Calculated properties

Mg5Hf3 (space group P4/mmm) was studied in DFT-r2SCAN, where its DOS within ~0.4 eV of E_F equals 0.623 states/eV per atom. Within optB86b-vdW, Ga3 Pt1 Zr4 (space group Pmm2, no. 25) is found to have a DOS within ~0.4 eV of E_F of 0.718 states/eV per atom. Within r²SCAN+SOC, a Hg_{In} center in Cu3 Ge4 In1 Sr2 (space group P-4m2, no. 115) (1 out of 4) is found to have a DOS within ~0.4 eV of E_F of 0.317 states/eV per atom. Within DFT-PBEsol, a Zn_{In} center (site 1 of 2) in In3 Sn1 Ti12 (space group Pmmm, no. 47) (1 out of 6) is found to have a DOS within ~0.4 eV of E_F of 1.376 states/eV per atom.